Computed values

| Formula | Case | Theory | Remark | Ionization energy without geometry relaxation [eV] | IE_ad [eV] | Adiabatic electron affinity including structural rearrangement of the anion [eV] |
|---|---|---|---|---|---|---|
| gaseous Mo(CO)(PH3) | name: carbonyl(phosphine)molybdenum | ωB97M-V//ωB97X-D3(BJ) | not checked against measurements; a ground state's spin is unsure; the neutral has a lower form | 6.41 | 5.61 | 2.24 |